Within HSE06, Cd2HgO3 (R-3m) is found to have a theoretical direct band gap of 1.541 eV.